Compound	Case	Functional	Remark	Log10 of the rate constant of the reaction from the adsorbed state in s⁻¹ (400 °C)
a-Si₃N₄ surface bearing 4.3 NH₂ groups and 4.3 NH groups per nm²	reaction [C4H10O3Si]H* + MoO2Cl2 → [C4H10O3Si]MoO2Cl* + HCl at a full inhibitor layer of butyltrihydroxysilane (bound by Si(nBu)(OH)3 + NH2* → SiC4H11O3* + NH3; 3.4 per nm²), less one molecule per cell,, lateral cell area 1.16 nm², under 10 Pa of gas	transition-state theory on optB88-vdW//r2SCAN+rVV10	not checked against measurements; its edge-sharing tetrahedra may be unusually reactive; one patch of a glass that a learned potential made; the reference layer relaxed to a lower form; the slab has a lower form; with estimated vibrations	5.1